Computed values

When LaNi4CuGa2 [R-3m] is calculated with r2SCAN, the Im ε_inter at ħω = 3 eV is 9.9 and the Im ε_inter at ħω = 5 eV is 6.1. We ran r2SCAN on Ba2SrMoO6 [Fm-3m] and found that its occupation n_5p per Ba atom is 5.9, its Ba 5p-band center vs. VBM (occupied states) is -11.27 eV, its occupation n_4d per Mo atom is 3.3, its Mo 4d-band center vs. VBM (occupied states) is -3.86 eV, its occupation n_2p per O atom is 5.1 and its O 2p-band center vs. VBM (occupied states) is -1.67 eV. We ran r2SCAN on YAcW2N6 [C2/c] and found that its mean Bader effective charge QB of Y is 2.15 e, its mean Bader effective charge QB of Ac is 2.20 e, its mean Bader effective charge QB of W is 2.46 e and its mean Bader effective charge QB of N is -1.54 e. We ran r2SCAN on Na2TlBO3 [Pmmn] and found that its electronic band gap at the r2SCAN level without SOC is 3.04 eV.